DFT results

Crystal, Space group, System, Functional, Remark, Formation energy [eV]
scandium palladium silicide Sc5Pd4Si6, "C2/m, #12", "neutral O at an interstitial site (O_i), relative to the pure elements, supercell of 30 atoms", HSE06, doubtful: it includes the strain energy of another functional's geometry, -2.8
Ca5InSi2, Fmmm, "neutral In-on-Si antisite, 32-atom cell, from the pure elements", r2SCAN, -, 0.6